First-principles data

The (101) surface of PbPt2S3 (space group P41212) was studied in r²SCAN, where its surface energy equals 0.72 J/m².